monoclinic W-Mo-Al compound WMo2Al8 in C2/m, no. 12, mercury substitutional on aluminum (next to 8 Al, 3 Mo and 1 W), 1 out of 24; WC; density of states within about 0.4 eV of the Fermi energy: 0.297 states/eV per atom
Zr3NbAl2C2 in P3m1, neutral Nb-on-Zr antisite (site 1 of 3), 32-atom cell; PBEsol; density of states within about 0.4 eV of the Fermi energy: 0.403 states/eV per atom
tetragonal Cu2CrS4 (copper chromium sulfide) in P-42m, no. 111; LDA+U; electron effective mass m*: 2.08 m_0
Hf-Fe-Rh-Al compound HfFeRhAl, (110) surface slab, thickness ~9 Å, In replacing the outermost Al atoms; HSE12; net magnetic moment μ: 0.26 μB/atom
MoWPt4 in P6/mmm; EAM (force field); average volume per atom: 16.3 Å³ per atom
W4Mo5 in I4/mmm, (110) surface, 20.0 Å film; r2SCAN; surface formation energy: 3.19 J/m²
Pd7Ni in Fm-3m, Pt substituting for Ni, 1 in 4; PBEsol (remark: doubtful); total spin moment per cell: 9.671 μ_B
monoclinic In2Ga3P4As in Cm, no. 8; LDA (remark: doubtful: it includes the strain energy of another functional's geometry); formation energy: -0.29 eV/atom